Formula & System & Functional & Remark & Result \\
\hline
chlorinated rutile TiO2(110), with 2.6 terminal Cl and 2.6 bridging Cl per nm² & O atom (bonded to Ru; one of 2 alike) of intact adsorbed RuO4, adsorbed at an areal density of 0.87/nm² & r²SCAN+rVV10 & - & O-Ru bond distance 1.67 angstrom; height relative to the topmost heavy atom of the surface before adsorption 1.6 angstrom \\
polar orthorhombic (Pca21) Hf0.5Zr0.5O2 with Zn on 3.12% of the cation sites and compensating vacancies on 1.56% of the O sites & (001) film at -2% biaxial strain, one quasi-random Zr16Hf15ZnO63 cell, uniform polarization reversal with the polar and spacer layers swapping roles & r²SCAN+rVV10 & - & average volume per cation in the transition-state structure 32.61 Å^3; computed VBM–CBM gap (at the transition state) 4.18 eV \\
gas-phase ligand exchange between HfH$_3$F and BH$_3$ to form HfH$_4$ and BH$_2$F & - & ωB97X-D3(BJ) & - & Hf–F bond distance (reacting bond, first reactant) 1.89 angstrom; Mayer's bond order for the reacting hafnium-fluorine bond in the first-listed reactant 1.04; q$_{Hirshfeld}$(Hf) in the first reactant 0.81 e; reacting B-H bond distance in reactant 2 1.20 angstrom; B–H Mayer bond order in the second reactant (reacting bond) 0.98; Hirshfeld charge of the boron atom in the second reactant 0.18 e \\
MnCl$_2$(10-14) surface & reaction Mn(SCH3)* + Cl* → Mn vacancy + MnCl(SCH3)(g) at a top Mn atom (originally bonded to 5 Cl), 1.58 nm² slab cell & ωB97M-V//r²SCAN+rVV10 & not checked against measurements & etch product desorption energy 3.45 eV \\
amorphous SiO$_2$ slab bearing 1.4 free OH groups per square nanometer & one impact of a neutral 25 eV Cl atom, at normal incidence, lateral offsets 0.34 Å from O (0.6 Å down from the top) and 1.46 Å from Si (1.2 Å down from the top), surface at 0 K & r²SCAN molecular dynamics & the slab is thin for this impact; one trajectory, not a mean; a learned potential made the glass & largest depth attained by Cl along the inward normal from the uppermost host atom (negative above it) 1.70 angstrom \\
the gas-phase abstraction BBr3 + GeH3 → BBr2 + GeH3Br & - & transition-state theory with Eckart tunneling on ωB97M-V//ωB97X-D3(BJ) & - & log10(k$_∞$/cm³ molecule⁻¹ s⁻¹) at 100 °C -24.2; log10(k$_∞$/cm³ molecule⁻¹ s⁻¹) at 200 °C -22.0; log10(k$_∞$/cm³ molecule⁻¹ s⁻¹) at 300 °C -20.5; log10(k$_∞$/cm³ molecule⁻¹ s⁻¹) at 400 °C -19.4 \\
MFM capacitor at V = 0 (film: Pca21 Hf$_{0.5}$Zr$_{0.5}$O$_2$ (001), both electrodes: TiN (111) with N termination) & 8 cation planes thick, ordered alloy, rock-salt TiN strained to fit the film, abrupt single-domain model, polarization counted from cubic fluorite, with 1 O removed for each outermost cation at its top interface, at the bottom electrode & LDA on r²SCAN+rVV10 geometries & the same calculation in r2SCAN+rVV10 missed its lab check; an electrode reconstructed; includes any change in the interface's bonding & electron barrier change ΔΦ$_n$ upon polarization switching (away from the electrode minus toward it) -2.73 eV \\
otherwise Cl-terminated Si(001)-2×1 & band of the bend of SiH bonded to two Cl and Si (the lower in wavenumber of 2 such; one mode per cell) at the reacting site after the step SiHCl3(g) → SiHCl2* + Cl* (at the two atoms of one dimer (bare Si and bare Si)), 2.4 nm² per periodic cell & GGA-PBEsol & not checked against measurements; the product may have lower forms; rough, from few k-points & IR intensity per cell summed over both in-plane directions 18 km/mol \\